Compound & Symmetry & System & Theory & Remark & Surface formation energy [J m-2] & experimental value \\
\hline
FePtNi(11-20) & #156 & 5.3 Å thick layer & EAM (force field) & - & 2.46 & - \\
chalcopyrite MgSnAs2(110) & - & 4.3 Å thick layer & DFT (r2SCAN) & - & 0.57 & - \\
InGaAl2N4(11-20) & #156 & 8.1 Å thick layer & SevenNet-l3i5 (machine-learned potential) & - & 1.45 & - \\
zinc-blende AlP & F-43m & (110) surface, 7.8 Å film & revPBE+D3(BJ) & doubtful: it includes the strain energy of another functional's geometry & 1.25 & - \\
HfSiTe (hafnium silicon telluride) & #129 & (100) facet, 7.3 Å thick layer & DFT-PBE & - & 1.39 & - \\
FeAs4(001) & #15 & 8.9 Å thick layer & SevenNet-0 (machine-learned potential) & - & 0.72 & - \\
SiC (silicon carbide) & #194 & (10-10) facet, 10.0 Å thick layer & DFT-PBE & - & 2.99 & SiC (hexagonal, P63mc): mean surface energy = 3 J/m² \\
Ga2NAs(11-20) & #160 & 7.2 Å thick layer & PBE+D3(BJ) & doubtful: it includes the strain energy of another functional's geometry & 0.42 & - \\